| Formula | Space group | Case | Theory | Result |
|---|---|---|---|---|
| Ge2Te3 | R-3m | (11-20) surface, 10.1 Å film | r2SCAN meta-GGA | surface energy σ 0.3 J m⁻² |
| C54-TiSi2 | - | Re_Si defect, substituted fraction x = 1/24 | r2SCAN meta-GGA | density of electronic states g(E) within roughly 0.4 eV on either side of the Fermi level 0.380 states/eV per atom |
| trigonal Rh2Al3 | P-3m1 | (0001) surface, 10.2-Å-thick slab | HISS | density of electronic states g(E) within roughly 0.2 eV on either side of the Fermi level 0.406 states/eV per atom |
| orthorhombic Pd3Au3In2 | Pmmm | - | r2SCAN meta-GGA | density of electronic states g(E) within roughly 0.4 eV on either side of the Fermi level 0.315 states/eV per atom |